DFT results

DFT-PBEsol gives the band of the C-C stretch of CH bonded to two C and Ru (mixed with the bend of CH bonded to two C and Ru; the higher in wavenumber of 2 such; 2 modes per cell) at the reacting site before the step O-Ru(C5H5)* + H2O + H2O → O-Ru(OH)* + CpH + H2O (earlier: RuCp2 binds at O-H and loses Cp as CpH) on α-cristobalite SiO$_2$(101) with a single-silanol density of 4.9 nm⁻² (supercell cross-section 1.6 nm²) (remark: not checked against measurements; rough, from few k-points) an IR intensity per cell summed over both in-plane directions of 2.0 km/mol.
rev-vdW-DF2 gives the band of the Ge-H stretch of GeH bonded to three Si (one mode per cell) at the reacting site before the step Cl* + H* → HCl(g) (at an adatom and the nearest rest atom (Si-Cl and Ge-H)) on otherwise clean Si(111)-2×2 with adatoms (supercell cross-section 1.5 nm²) (remark: not checked against measurements) an IR intensity per cell with the field normal to the surface of 11 km/mol.
rev-vdW-DF2 predicts that the band of the rock of NH2 bonded to two Si (one mode per cell) at the reacting site after the step N-H* + MoF6 → N-MoF5* + HF on β-phase Si$_3$N$_4$ (0001) surface with areal densities of 6.0 NH$_2$/nm² and 6.0 NH/nm² (supercell cross-section 1.5 nm²) (remark: not checked against measurements; other bonds also changed, which the equation doesn't show; the product may have lower forms) has an IR intensity per cell with the field normal to the surface of 3.6 km/mol.